B2GP-PLYP-D3(BJ)//ωB97X-D3(BJ) predicts that the electron-induced dipolar dissociation of gaseous ReBr$_{2}$ into Br⁻ and ReBr⁺ (remark: not checked against measurements) has a thermochemical threshold E$_{th}$(0 K) of 8.47 eV. PBE0-D3(BJ)//ωB97X-D3(BJ) gives the gas-phase dissociative electron attachment e⁻ + WOCl4(NHMe2) → WCl4(NHMe2) + O⁻ (remark: not checked against measurements) a thermochemical threshold E$_{th}$(0 K) of 4.22 eV. B2GP-PLYP-D3(BJ)//ωB97X-D3(BJ) gives the dissociative attachment of a free electron to HNiPr$_{2}$ (gas phase, products (CH$_{3}$)$_{2}$CHNHC(CH$_{3}$)$_{2}$⁻ and H) (parent molecule: diisopropylamine) (remark: not checked against measurements) a thermochemical threshold E$_{th}$(0 K) of 3.89 eV. ωB97M-V//ωB97X-D3(BJ) predicts that the electron-induced dipolar dissociation of gaseous IrOF$_{4}$ into IrF$_{4}$⁻ and O⁺ (remark: not checked against measurements) has a thermochemical threshold E$_{th}$(0 K) of 11.91 eV. PBE0-D3(BJ)//ωB97X-D3(BJ) gives the gas-phase dissociative ionization e⁻ + ReO3H → ReO2H + O⁺ + 2 e⁻ (remark: not checked against measurements; a ground state's spin is unsure) a thermochemical threshold E$_{th}$(0 K) of 20.39 eV. PBE0-D3(BJ)//ωB97X-D3(BJ) predicts that the gas-phase DI process e⁻ + SiH$_{3}$(NSi$_{2}$H$_{6}$) → 2e⁻ + SiH$_{3}$⁺ + NSi$_{2}$H$_{6}$ (remark: not checked against measurements) has a thermochemical threshold E$_{th}$(0 K) of 12.67 eV. ωB97M-V//ωB97X-D3(BJ) gives the gas-phase ion-pair formation e⁻ + Te(SiMe3)Cl → TeCl⁻ + SiMe3⁺ + e⁻ (remark: not checked against measurements) a thermochemical threshold E$_{th}$(0 K) of 6.65 eV. PBE0-D3(BJ)//ωB97X-D3(BJ) gives the gas-phase dissociative ionization e⁻ + SiH2Me → SiHMe + H⁺ + 2 e⁻ (remark: not checked against measurements) a thermochemical threshold E$_{th}$(0 K) of 16.60 eV.